| crystal | system | theory | remark | result |
|---|---|---|---|---|
| amorphous SiO2 with 4.1 OH per nm² | reaction O-H* + Hf(NMe2)4 → O-Hf(NMe2)3* + HNMe2 (Hf(NMe2)4 = tetrakis(dimethylamido)hafnium) at a full inhibitor layer of bis(dimethylamino)dimethylsilane (bound by SiMe2(NMe2)2 + H* → SiC4H12N* + C2H7N; 2.1 per nm²), less one molecule per cell,, 1.45 nm² cell, gas at 10 Pa | transition-state theory on HSE06-D3(BJ)//r2SCAN+rVV10 | not checked against measurements; from a constrained structure, not a true saddle; one patch of a glass that a learned potential made; the reference layer relaxed to a lower form; the slab has a lower form; with estimated vibrations | Arrhenius activation energy of the reaction from the adsorbed state (250 °C) 0.24 eV; log10 of the rate constant of the reaction from the adsorbed state in s⁻¹ (250 °C) 7.6; log10 of the reverse rate constant in s⁻¹ (250 °C) 0.8; log10 of the reaction probability per collision (250 °C) -3.8 |
| clean TiN(100) | reaction Ru(tmm)(CO)3 → Ru(tmm)(CO)2* + CO* (Ru(tmm)(CO)3 = tricarbonyl(trimethylenemethane)ruthenium) at a full inhibitor layer of butylphosphonic acid (bound by BuPO3H2 → PC4H10O3* + ½ H2; 5.6 per nm²), less one molecule per cell,, 1.78 nm² cell, gas at 10 Pa | transition-state theory on optB88-vdW//r2SCAN+rVV10 | not checked against measurements; from a constrained structure, not a true saddle; with estimated vibrations | Arrhenius activation energy of the reaction from the adsorbed state (250 °C) 3.95 eV; log10 of the rate constant of the reaction from the adsorbed state in s⁻¹ (250 °C) -26.7; log10 of the reaction probability per collision (250 °C) -38.7 |